{"compound": "clean (100) surface of TiN", "system": "bis(ethylcyclopentadienyl)ruthenium adsorbed on a full inhibitor layer of acetic acid (bound by AcOH → C2H3O2* + ½ H2; 5.6 per nm²), less one molecule per cell,, in-plane cell area 1.78 nm²", "method": "transition-state theory on r²SCAN+rVV10", "remark": "not checked against measurements; its electronic state is in doubt; with estimated vibrations", "Arrhenius activation energy of molecular desorption at 250 °C [eV]": 1.23, "log10 of the pre-exponential for desorption of the adsorbed molecule without reaction, in s⁻¹, at 250 °C": 18.2, "log10[k_des,mol (s⁻¹)] at 150 °C": 3.6, "log10[k_des,mol (s⁻¹)] at 250 °C": 6.4, "log10[k_des,mol (s⁻¹)] at 350 °C": 8.3}
{"compound": "Si4O5N2 in non-crystalline form", "system": "one He atom, most stable site in a single supercell, center 2.78 Å from the nearest unperturbed host atom, shortest guest–host distance d(He–O) = 2.80 Å, static", "method": "r²SCAN+rVV10", "remark": "a learned potential made the glass", "rigid-host harmonic ω_max of the guest [cm-1]": 180, "harmonic wavenumber ν̃ of the 2nd highest guest mode in a rigid glass matrix [cm-1]": 120, "3rd highest guest harmonic frequency in the frozen-host approximation [cm-1]": 60}
{"compound": "aqueous cleavage of the Ti-N bond of Ti(NH2)3-NHTi(NH2)3 (a cluster model of a nitrogen-rich nitride of Ti) by H2O2 (keeping its O-O bond)", "system": "with 3 extra explicit water molecules and 1 M etchant, route where the new group first attaches to the metal", "method": "r²SCAN-D4/SMD//B3LYP-D4", "remark": "this method missed its lab check; includes the metal's uptake of water; the metal may hold too few waters; forms with a further bridge, which can be much lower, were left out", "free energy of the pre-reaction complex with respect to the isolated reactants at 25 °C [kJ mol⁻¹]": -361.2, "G_rel of the 1st intermediate (intact bond, new metal-bound group other than H2O, T = 25 °C, referenced to separated reactants) [kJ mol⁻¹]": -379.5, "ΔG‡(TS2, H transfer) measured from the separated reactants at 25 °C [kJ mol⁻¹]": -384.9, "Gibbs free energy change at 25 °C from the separated reactants to the second intermediate, with the bond intact and a new non-water ligand on the metal center [kJ mol⁻¹]": -416.8, "ΔG‡ for Ti-N bond cleavage via TS3 measured from the separated reactants at 25 °C [kJ mol⁻¹]": -379.8, "ΔG(separated reactants → product complex) at 25 °C [kJ mol⁻¹]": -483.7}
{"compound": "interstitial H in a non-crystalline In-Ga-Zn mixed oxide (In:Ga:Zn = 2:2:1 by moles of metal)", "system": "charge state q = +1, hydroxyl with r(O–In) = 2.09, 2.28 Å and r(H···O) = 1.81 Å to the next O", "method": "r²SCAN", "remark": "a learned potential made the glass; this method's wavenumbers just missed their lab check", "harmonic O–H bond-stretching wavenumber [cm-1]": 3497, "O-H bond length [Å]": 0.977, "Bader charge of the hydrogen atom [e]": 0.59}